[HSE06 on r²SCAN geometries] amorphous ternary oxide containing gallium and zinc in a mole ratio of 2 to 1, O atom (neighbours Ga at 1.83 Å (which has 4 O), Ga at 1.90 Å (3 O), Zn at 2.09 Å (4 O); 2.79 Å from the defect) at interstitial H (charge -1; as H on metal; nearest metals Ga at 1.6 Å, Ga at 2.7 Å, Zn at 3.0 Å, Zn at 3.0 Å and Ga at 3.1 Å) (remark: such values missed their lab check; a learned potential made the glass; usually not the lowest form at this charge): quadrupole coupling C_Q of ¹⁷O = 5.48 MHz, field-gradient asymmetry η = 0.76